Calculated properties

[LDA] VOCl (vanadium(III) oxide chloride), neutral Vac_O in a sheet, 24-site supercell, all Δμ = 0 relative to the elemental phases (remark: doubtful: it includes the strain energy of another functional's geometry): defect formation enthalpy ΔH_f = 5.6 eV
[PBEsol] HfSe2 (hafnium(IV) selenide), neutral V_Se in a sheet, supercell size: 36 atoms, chemical potential limit: Hf-rich (remark: doubtful): defect formation enthalpy ΔH_f = 1.0 eV
[PBEsol] Sc3InN4 (P4/mmm), neutral Sc vacancy (site 2 of 2), 32-atom cell, from the pure elements: defect formation enthalpy ΔH_f = 9.6 eV
[PET-OMat-S+D3(BJ) (machine-learned potential)] Li5TiP3 (P-1), neutral V_Ti, 36-site supercell, all Δμ = 0 relative to the elemental phases: defect formation enthalpy ΔH_f = 6.2 eV
[PBE] CoZnO3 (R-3), neutral Co vacancy, 40-atom cell, from the pure elements: defect formation enthalpy ΔH_f = 5.6 eV
[LDA] Sr2BN2Br (R-3m), neutral V_Sr, 24-site supercell, all Δμ = 0 relative to the elemental phases (remark: doubtful: it includes the strain energy of another functional's geometry): defect formation enthalpy ΔH_f = 7.1 eV
[PBEsol] TiHfCN (R3m), neutral V_N, 28-site supercell, all Δμ = 0 relative to the elemental phases: defect formation enthalpy ΔH_f = 3.0 eV
[PBE] NbSi3C4 (P3m1), neutral V_C (site 2 of 4), 32-site supercell, all Δμ = 0 relative to the elemental phases (remark: doubtful: it includes the strain energy of another functional's geometry): defect formation enthalpy ΔH_f = 2.3 eV
[r²SCAN+rVV10] PtPdNi2Si4 (Pm), neutral Ni_Pd, 32-site supercell, all Δμ = 0 relative to the elemental phases (remark: doubtful: it includes the strain energy of another functional's geometry): defect formation enthalpy ΔH_f = 0.2 eV
[PET-OMat-S (machine-learned potential)] Au (gold), neutral C_i, 27-site supercell, all Δμ = 0 relative to the elemental phases: defect formation enthalpy ΔH_f = 4.0 eV
[MACE-MPA-0+D3(BJ) (machine-learned potential)] Hf3S5Se (P3m1), neutral Hf_i, 36-site supercell, all Δμ = 0 relative to the elemental phases: defect formation enthalpy ΔH_f = -1.8 eV
[PET-MAD-S 1.6 (machine-learned potential)] TaMoS4 (P-3m1), neutral V_S (site 1 of 4), 36-site supercell, all Δμ = 0 relative to the elemental phases (remark: doubtful: it includes the strain energy of another functional's geometry): defect formation enthalpy ΔH_f = 3.3 eV